{"formula": "LaNi4Cu", "sg": "P-6m2", "case": "+1.5% uniaxial strain along [0001], other dimensions held", "xc": "DFT-LDA", "DOS within ~0.2 eV of E_F [states/eV per atom]": 1.010, "largest local magnetic moment (spin contribution) [Bohr magnetons]": 0.000}
{"formula": "ZrNiSi2", "sg": "Pmn21", "case": "+3% uniaxial strain along [001]", "xc": "DFT (PBE)", "DOS within ~0.2 eV of E_F [states/eV per atom]": 0.332, "ΔE vs. the undeformed cell [meV per atom]": 5.904, "axial stress under uniaxial loading (tensile positive) [GPa]": 3.804}
{"formula": "MnZnO2", "sg": "P3m1", "case": "-0.8% uniaxial strain along [1-100]", "xc": "DFT (PBEsol)", "remark": "not the ground state", "DOS within ~0.2 eV of E_F [states/eV per atom]": 0.107, "spin polarisation near the Fermi level [%]": 78.92, "largest local magnetic moment (spin contribution) [Bohr magnetons]": 4.353, "ΔE vs. the undeformed cell [meV per atom]": 0.250, "axial stress under uniaxial loading (tensile positive) [GPa]": -0.690}
{"formula": "Ti3Cr3S", "sg": "Cm", "case": "+2.4% biaxial strain in the (010) plane", "xc": "vdW-DF-cx", "DOS within ~0.2 eV of E_F [states/eV per atom]": 0.741}